ordered CdSi0.75Ge0.25PAs in #1; DFT-PBEsol; volume per atom: 23 A^3/atom